Q: What does DFT (r2SCAN) give for Ti3Ru4Al (Pmmm)?
A: The electron-phonon coupling strength λ is 0.127 and the electron mean free path at room temperature is 24.21 nm.

Task: estimate the hybrid DFT (HSE06) result for ordered RbMgAs0.5Sb0.5 (P4mm).
Answer: calculated smallest direct gap 1.760 eV

Q: What does r2SCAN+D3(BJ) give for Li2RaSiS4 (I-42m)?
A: The lowest zone-centre optic mode frequency (negative when imaginary) is 81.61 cm^-1, the one-third of the trace of the high-frequency dielectric tensor is 4.235, the direction-averaged n(0) is 2.058 and the refractive index difference ne − no is 0.017.

Task: estimate the DFT-PBEsol result for AgCu7 (P4/mmm).
Answer: density of states within about 0.2 eV of the Fermi energy 0.295 states/eV per atom